Calculated properties

compound & system & theory & result \\
\hline
antipolar orthorhombic ZrO$_{2}$ (space group Pbca) in which gadolinium substitutes for 12.5% of the cations and fluorine for 6.25% of the anions & zero pressure, one Zr$_{28}$Gd$_{4}$O$_{60}$F$_{4}$ SQS & r²SCAN+rVV10 & effective number of nearest neighbors of Gd 6.9; average first-shell bond length of Gd 2.302 Å; effective number of nearest neighbors of Zr 6.7; average first-shell bond length of Zr 2.149 Å; effective number of nearest neighbors of O 3.4; average first-shell bond length of O 2.156 Å \\
polar orthorhombic (Pca21) HfO2 with Gd on 12.5% of the cation sites and F on 6.25% of the anion sites & stress-free, one quasi-random Hf28Gd4O60F4 cell & r²SCAN+rVV10 & effective number of nearest neighbors of Gd 6.9; average first-shell bond length of Gd 2.298 Å; effective number of nearest neighbors of Hf 6.7; average first-shell bond length of Hf 2.132 Å; effective number of nearest neighbors of O 3.4; average first-shell bond length of O 2.140 Å \\